Computed values

α-quartz SiO2(10-10) with 7.6 vicinal silanols per nm², band of the antisymmetric C-H stretch of CH3 bonded to Si (6 modes per cell) at the reacting site after the step O-H* + SiMe3(NMe2) → O-SiMe3* + HNMe2, 1.3 nm² cell | HSE06-D3(BJ) (remark: not checked against measurements; the product may have lower forms) | infrared intensity (per cell, field normal to the surface): 7.2 km/mol